compound & space group & method & remark & energy relative to the P31m structure [meV/atom] \\
\hline
Bi2Pt & #164 & GGA-PBEsol & doubtful: it includes the strain energy of another functional's geometry & 25.28 \\